Computed values

tetragonal BaNi2As2 in I4/mmm, at 6 GPa
functional: PBE
mean density of states in a window of roughly ±0.2 eV centred on E_F: 0.749 states/eV per atom

AgCoMn2Sb2 in R3m, -1% strain applied along the [11-20] axis
functional: PBE
magnetic moment: 1.3 μ_B/atom

Ba3HfO9Ti2 in Cmmm, -1% strain applied along the [100] axis
functional: PBE
maximum first-shell Hf–neighbour separation r_max: 2.099 angstrom
mean ε_trans: 0.231 %

GeMg2O4 in Fd-3m, ε_biax = +1% in the (110) plane
functional: PBEsol
elastic strain energy: 1.894 meV atom⁻¹
average in-plane stress (tensile positive): 3.417 GPa

AlIn3NSb3 in Pmm2, ε_biax = -0.5% in the (001) plane
functional: PET-OMat-S (machine-learned potential)
cell volume per atom: 29 Å3/atom

BaVF7 in P21/m
functional: PBE+U
largest on-site spin moment: 0.000 Bohr magnetons

InN2OTa in C2/m, under 3 GPa
functional: PBEsol
calculated direct gap E_g,dir: 0.631 eV

Cr2NbSi6 in C222
functional: rev-vdW-DF2
remark: doubtful: it includes the strain energy of another functional's geometry
ΔE_f: -0.3 eV atom⁻¹

paraelectric hexagonal GaO3Y
functional: PBEsol
cell volume per atom: 12 Å3/atom

InO6Sc3 in Pm, under 8 GPa
functional: rev-vdW-DF2
remark: doubtful
hole effective mass m_h* harmonically averaged over directions: 1.419 m₀

MnRh2Ti in Fm-3m
functional: PBEsol
mean density of states in a window of roughly ±0.2 eV centred on E_F: 0.337 states/eV per atom
average band velocity magnitude at E_F: 3.733 10⁵ m/s
spin polarization around the Fermi energy: -16.02 %
largest on-site spin moment: 3.656 Bohr magnetons

Cu3PS2Se2 in C2
functional: PBEsol
cell volume per atom: 18 Å3/atom